Computed values

Q: What does r2SCAN+SOC give for the tetragonal Pt₂Rh₅(001) surface [I4/mmm] (13.4 Å film) (remark: doubtful: it includes the strain energy of another functional's geometry)?
A: The γ_surf is 1.8 J m⁻².

Q: What does CAM-B3LYP give for N substituting for O in H3OBr [R3m] (1 in 9) (remark: doubtful)?
A: The calculated widest band gap in the vicinity of the Fermi level is 4.393 eV.

Task: estimate the WC result for triclinic AlGa₅MgN₂P₅ [P1] (close pair) (remark: doubtful: it includes the strain energy of another functional's geometry).
Answer: pair binding energy (negative = bound) 0.041 eV

Q: What does HSE give for a neutral interstitial H atom in hexagonal CaNi₅ [P6/mmm] (36-atom cell, Ni-rich) (remark: doubtful: it includes the strain energy of another functional's geometry)?
A: The E_form is -1.9 eV.

Q: What does r2SCAN+D3(BJ) give for tetragonal FeRhSe₂ [P4̄m2]?
A: The incompressibility is 49 GPa.

Q: What does GGA-PBEsol give for the tetragonal OV(001) surface [P4/nmm] (17.9 Å film)?
A: The work function φ is 2.8 eV.

Task: estimate the r²SCAN result for Ir substituting for Co in Mn3CoSi4 [R3] (1 in 4).
Answer: energy of substitution -0.5 eV

Task: estimate the r²SCAN result for the rhombohedral CGaTi₂(112̄0) surface [R3̄m] (9.1 Å film).
Answer: γ_surf 2.6 J m⁻²

Task: estimate the SCAN+rVV10 result for a Mo dopant on a W site (site 2 of 2) in orthorhombic IrRh₂W [Amm2] (1 in 8).
Answer: DOS within ~0.4 eV of E_F 0.634 states/eV per atom

Q: What does PBEsol+DMFT give for a neutral vacant S site in trigonal CoS₂Ti₆ [P31m] (27-atom cell)?
A: The highest long-lived on-site d-electron moment in the paramagnetic (PM) phase is 0.236 μ_B and the max. instantaneous d moment is 1.662 μ_B.

Task: estimate the GGA-PBEsol result for the hexagonal IrScTi(101̄0) surface [P6̄2m] (9.4 Å film).
Answer: work function φ 3.5 eV

Task: estimate the DFT-LDA result for a neutral vacant O site (site 1 of 3) in monoclinic Bi₃O₆Sc [P2₁/c] (40-atom cell, from the pure elements) (remark: doubtful: it includes the strain energy of another functional's geometry).
Answer: E_form 3.7 eV

Task: estimate the HSE result for an Ag dopant on a Hg site (site 2 of 3) in monoclinic Hg₃S₄Se₂Zn₃ [Cm] (1 in 9).
Answer: calculated widest band gap in the vicinity of the Fermi level 1.133 eV and calculated HOMO-LUMO gap 0.000 eV

Q: What does HSE06+D3(BJ) give for a neutral interstitial H atom in monoclinic ordered HfSe₁.₂₅Te₀.₇₅ [Pm] (24-atom cell)?
A: The calculated widest band gap in the vicinity of the Fermi level is 0.587 eV and the calculated HOMO-LUMO gap is 0.000 eV.

Q: What does HSE06+D3(BJ) give for trigonal BrS₁₁Ta₆ [P31m] (middle pair) (remark: doubtful: it includes the strain energy of another functional's geometry)?
A: The pair binding energy (negative = bound) is -0.334 eV.

Task: estimate the GGA-PBEsol result for an Al dopant on a Si site (site 3 of 10) in monoclinic CSi₅ [Cm] (1 in 30).
Answer: DOS within ~0.4 eV of E_F 0.100 states/eV per atom

Q: What does HSE give for the tetragonal ordered CoGa₀.₇₅Al₀.₂₅(110) surface [P4/mmm] (4.0 Å film)?
A: The calculated energy gap is 0.0 eV.

Task: estimate the HISS result for the (001) surface of BaPdGe [P213] (10.1 Å film).
Answer: calculated energy gap 0.0 eV

Task: estimate the rVV10 result for a neutral Ta-on-Zr antisite in ZrTaSeTe3 [P3m1] (24-atom cell, from the pure elements).
Answer: E_form 1.9 eV

Task: estimate the r2SCAN+D3(BJ) result for a 2D form of trigonal HfS₆VZr [P312] (1 layer).
Answer: heat of formation -1.5 eV atom⁻¹

Q: What does HSE06+D3(BJ) give for ScHI2 [R3m]?
A: The hole conductivity effective mass (directional harmonic mean) is 1.130 m_0, the G_VRH is 22.77 GPa, the E_VRH is 56.33 GPa and the Poisson's ratio ν_H in the Hill approximation is 0.237.

Q: What does GGA-PBEsol give for the tetragonal CrMo₃(110) surface [P4/mmm] (8.7 Å film)?
A: The DOS within ~0.2 eV of E_F is 0.978 states/eV per atom.

Q: What does HSE give for a (100)-oriented slab of GeRu₂Ta (about 8 Å thick (on the ordered crystal's own axes))?
A: The calculated energy gap is 0.0 eV.

Task: estimate the r²SCAN result for BeZn3S2Se2 [R3m].
Answer: m_e* 0.19 m_0

Q: What does GGA-PBEsol give for rhombohedral ordered K₂.₅Li₀.₅As [R3̄m]?
A: The heat of formation is -0.4 eV atom⁻¹.

Q: What does PBEsol+D3(BJ) give for RbK3Sn2I12 [P1]?
A: The mixing energy relative to K₂SnI₆ and Rb₂SnI₆ in the P21/c structure is 2.267 meV per atom.

Task: estimate the GGA-PBEsol result for a (010)-oriented slab of CaCu₂Mg₂ (about 9 Å thick (on the ordered crystal's own axes)).
Answer: calculated energy gap 0.0 eV

Task: estimate the BEEF-vdW result for the monoclinic Cd₄S₃Se₂Zn(010) surface [Cm] (6.2 Å film).
Answer: electron affinity 4.3 eV

Q: What does vdW-DF3-opt2 give for a 2D form of monoclinic Nb₂PdS₄Se₂ [C2/m] (1 layer)?
A: The cleavage energy is 0.4 J m⁻².

Q: What does HSE give for a neutral vacant Te site (site 1 of 2) in monoclinic Mo₂SSeTe₂ [Pm] (36-atom cell, from the pure elements) (remark: doubtful: it includes the strain energy of another functional's geometry)?
A: The E_form is 2.6 eV.

Task: estimate the HSE result for a Pb dopant on a Si site in wurtzite-derived N₂SiZn (1 in 8).
Answer: lattice constant a 5.336 Å, b 6.335 Å, c lattice constant 5.093 Å, average of the 4 shortest interatomic distances from the doping site 2.087 Å and change in average atomic volume 4.500 %

Q: What does SCAN+rVV10 give for MgHf2Ni9 [P4/mmm]?
A: The DOS within ~0.4 eV of E_F is 0.571 states/eV per atom, the spin polarization around the Fermi energy is -37.59 % and the maximum local spin moment is 0.540 μ_B.